cubic Rh (Fm-3m, No. 225), vacancy-mediated silicon diffusion, substituting for Rh, as a complex with a vacant Rh site by DFT (r2SCAN) => Bader charge on Si in the most stable configuration 0.63 e, Si magnetic moment in the lowest-energy configuration 0.0 μ_B, ground-state relaxation volume -6.6 Å3, minimum Si-Rh distance in the ground state 2.60 Å
the reaction Ru(chd)(CO)3* → Ru(chd)(CO)2* + CO* on Ru(0001) precovered with 7.5 O per nm², 1.59 nm² cell, chd: 1,3-cyclohexadiene by rev-vdW-DF2 => transition-state Ru–O bond length for the bond being broken 2.89 Å, modulus of the imaginary harmonic frequency of the transition structure on a rigid slab 75 cm-1, transition-state net Bader charge of the adsorbate -0.80 e, change in forward activation energy on including zero-point energy -0.02 eV
zinc-blende SiGe (F-43m), P on Ge's site next to interstitial O, an ordered alloy, charge +1, atom: O with 1 Si at 1.60 Å and 1 Ge at 1.81 Å, part of the defect by PBEsol ΔSCF on r2SCAN geometries (remark: such values missed their lab check; one k-point can split like atoms by about 0.3 eV) => O 1s XPS chemical shift vs. interstitial O (q = 0) 0.43 eV
CdS (F-43m), twin lamella three spacings thick on (111), both faces together by HSE06 on r2SCAN geometries => −eΔφ across the fault, going toward the cation face (φ = electrostatic potential) 0.078 eV
Si-terminated bare CoSi2(111) surface (outermost trilayer Si-Co-Si), Mo atom (bonded to 2 O and 2 Cl, and to 3 Co and 2 Si of the surface) of intact adsorbed MoO2Cl2, adsorption density 0.91 nm⁻² by PBEsol ΔSCF on r2SCAN+rVV10 geometries (remark: its lab check passed, but had no case like this; partly dissociated, with a bond stretched by over 18%; its calibration, in a metal, may not carry over; less sure for a transition metal in a compound) => binding energy of the Mo 3d5/2 photoemission line (zero at the Fermi level, calibrated using one measured line) 228.47 eV
H loss from cyclo[C(CHCH3)CHCHCHCH]* to the surface, giving cyclo[C(CHCH2)CHCHCHCH]* + H*, on Ni(111) by RPBE//rev-vdW-DF2 => barrier height from the adsorbed reactant to the transition state 0.76 eV, transition-state energy referenced to the vapour-phase reactant -0.10 eV
clean (010) face of orthorhombic NiSi (Pnma, shortest axis b), surface Ni atom (bonded to 4 Si, and to 2 C of the adsorbate; 0.2 Å above the adsorbate-free surface's top heavy atom) beside intact adsorbed hexafluoroacetylacetone (enol), adsorption density 0.89 nm⁻² by RPBE ΔSCF on r2SCAN+rVV10 geometries (remark: its lab check passed, but had no case like this; the thin slab distorts; the surface is metastable, as it has a lower form) => ΔBE(Ni 2p3/2) vs. the substrate peak -0.22 eV
gas-phase electron-impact dissociative ionization e + C2F5I → CF3CFI⁺ + F + 2e, parent molecule: pentafluoroiodoethane by PBE0-D3(BJ)//ωB97X-D3(BJ) => thermochemical onset at 0 K 13.34 eV